Hf0.5Zr0.5O2 in the antipolar Pbca structure with a cation-site Ti doping level of 6.25%, lattice-matched to the polar phase's (111) plane under +3% biaxial strain, own minimum-energy orientation, cation disorder from a single Hf15Zr15Ti2O64 SQS
functional: r2SCAN+rVV10
effective CN of Ti: 5.7
average bond length of Ti: 2.039 Å
effective CN of Hf: 6.8
average bond length of Hf: 2.153 Å
effective CN of Zr: 6.7
average bond length of Zr: 2.166 Å

Ti-doped m-ZrO2 (P21/c), 6.25 cat% Ti, lattice-matched to the polar phase's (001) plane under -3% biaxial strain, own minimum-energy orientation, cation disorder from a single Zr30Ti2O64 SQS
functional: r2SCAN+rVV10
effective CN of Ti: 5.8
average bond length of Ti: 1.990 Å
effective CN of Zr: 6.6
average bond length of Zr: 2.113 Å
effective CN of O: 3.3
average bond length of O: 2.104 Å

polar orthorhombic (Pca21) HfO2 with Ti on 6.25% of the cation sites, clamped to the polar phase's (111) plane at -3% biaxial strain, in its own lowest orientation, one quasi-random Hf30Ti2O64 cell
functional: r2SCAN+rVV10
effective CN of Ti: 6.3
average bond length of Ti: 2.012 Å
effective CN of Hf: 6.8
average bond length of Hf: 2.107 Å
effective CN of O: 3.4
average bond length of O: 2.098 Å